Computed values

## LaPtGe3 (I4mm)
r²SCAN+SOC results
volume per atom: 20.3 Å³ per atom

## HgO (P3_221), +4.5% biaxial strain in the (11-20) plane
rVV10 results
remark: without LO-TO splitting
highest optical phonon frequency at Γ: 533 1/cm